PET-OMat-S+D3(BJ) (machine-learned potential) run on SnO in Pmn21, -0.5% uniaxial strain along [001] (remark: without LO-TO splitting) finished: maximum zone-center phonon frequency (no LO-TO splitting) = 464 cm⁻¹
r²SCAN run on MnAuSi in F-43m finished: atomic volume = 17.9 Å³ per atom